DFT results

Mo₄C₃ (space group R-3m) by vdW-DF-cx => formation enthalpy -0.04 eV/atom